DFT results

ωB97M-V//ωB97X-D3(BJ) gives gas-phase elimination of atomic fluorine from TiF2(NH2)⁺ yielding TiF(NH2)⁺ (remark: not checked against measurements) a dissociation energy at 0 K of 5.23 eV. DD-r²SCAN gives C on O's site in alpha-quartz SiO2 (P3221) (in its lowest form at each charge) (remark: not checked against measurements) a relaxation volume (charge -2, Fermi level at the valence band top) of 4.3 Å³, a relaxation volume (charge -2, Fermi level at the conduction band bottom) of -37.1 Å³, a slope of the formation energy with tensile biaxial strain in the (001) plane (charge -2, Fermi level at the valence band top) of -19 meV/%, a slope of the formation energy with tensile strain under uniaxial stress along [100] (charge -2, Fermi level at the valence band top, minimum over orientations) of -38 meV/% and a slope of the formation energy with tensile strain under uniaxial stress along [100] (charge -2, Fermi level at the valence band top, maximum over orientations) of 23 meV/%. binary-encounter-Bethe (BEB) theory on Hartree-Fock orbitals with an ωB97M-V threshold predicts that gaseous SiHFCl (name: chlorofluorosilyl radical) (remark: not checked against measurements) has an electron energy at the peak of the ionization cross section of 76 eV. RPBE-D3//r²SCAN+rVV10 gives octafluorocyclobutane adsorbed on Si(100)-(2×1), with one Cl on each dimer atom (adsorbed without dissociation, 0.85/nm²) (remark: not checked against measurements) an adsorption energy (negative if bound) of -0.14 eV. HSE06 gives S on Se's site in free-standing monolayer 1T-ZrSe2 (remark: not checked against measurements) a formation energy when neutral (from α-S and solid Se) of -0.30 eV. ωB97X-D3(BJ) gives the gas-phase reaction Si(CH3)3(NHSi(CH3)3) + cyclo[OSiH2OSiH2] → Si(CH3)3(NHSiH2OSiH2OSi(CH3)3) (second reactant: a molecular model of a siloxane ring of two Si; surface modeled: silica) a Hirshfeld charge on the less positive Si at the reaction site in the product of 0.44 e and a Hirshfeld charge on the more positive Si at the reaction site in the product of 0.45 e. HISS predicts that F interstitial in amorphous In-Ga-Zn-O (In:Ga:Zn = 1:2:1) (at a site where it rests at charge -1 as a fluoride ion, with F bonded to Ga at 1.91 Å, Fermi level at the conduction band minimum, against ½F2) (remark: a learned potential made the glass; not checked against measurements; one site in one model) has a formation energy (charge -1) of -3.80 eV. harmonic transition-state theory on r²SCAN+rVV10//rev-vdW-DF2 gives the formation of iPr-amd* and SiH2* from SiH2N(C(CH3)(NCH(CH3)2))(CH(CH3)2)* on the (111) surface of copper (iPr-amd: N,N'-diisopropylacetamidinate) (remark: the same calculation in rev-vdW-DF2 missed its lab check on barriers) a log10 of the forward rate constant in s⁻¹ (200 °C) of 5.9, a log10 of the forward rate constant in s⁻¹ (300 °C) of 6.9, a log10 of the forward rate constant in s⁻¹ (400 °C) of 7.7 and a log10 of the backward rate constant in s⁻¹ (300 °C, per site at unit coverages) of 9.4.